With CCSD(T)//ωB97X-D3(BJ), we obtain for the gas-phase ion-pair formation e⁻ + SiH2(OEt)2 → SiH(OEt)2⁺ + H⁻ + e⁻ (remark: not checked against measurements) a thermochemical threshold energy at 0 K of 9.49 eV. With HSE06 hybrid DFT, we obtain for substrate-free 1L 2H-MoSe2 with one Cu adatom (remark: such sites, shapes and spins missed their lab check) a net spin moment (charge +1) of 0.0 μB, a distance from the Cu atom to its nearest neighbour, Se (charge +1) of 2.36 Å, a height of the Cu atom above the sheet's outer atomic plane (charge +1) of 1.26 Å, a Bader charge of the Cu atom (charge +1) of 0.49 e, a net spin moment (charge 0) of 1 μB and a distance from the Cu atom to its nearest neighbour, Se (charge 0) of 2.39 Å. With HSE06//r2SCAN+rVV10, we obtain for an individual palladium atom on otherwise adsorbate-free silicon (100) with rows of buckled dimers forming a p(2×2) structure (remark: the same calculation in r2SCAN+rVV10 missed its lab check on barriers) a hopping diffusion barrier in the easiest direction of 0.410 eV and a hopping diffusion barrier in the second easiest direction of 0.466 eV. With RPBE//rev-vdW-DF2, we obtain for cyclo[CH2CH2CH2CH2CH2] adsorbed on Si-terminated C49-TiSi2(021) (axes a < c < b) (remark: the same calculation in rev-vdW-DF2 missed its lab check) an adsorption energy (negative if bound) of 0.20 eV and a formation energy (against CH4(g) and H2(g)) of 4.30 eV.